DFT results

According to r²SCAN, tetragonal SrPbTi2O6 in P4/mmm (biaxially strained by -0.75% in the (001) plane) has a unit-cell parameter a of 3.896 Å, a lattice parameter c of 7.900 Å, a crystal density of 6.737 g/cc, a mean NN distance of 2.114 Å, a shortest Sr nearest-neighbour distance of 2.747 Å and a longest Sr–neighbour distance in the first coordination sphere of 2.755 Å.
According to HSE, orthorhombic YScIn2N4 in Pmm2 has a calculated minimum direct energy gap of 2.464 eV.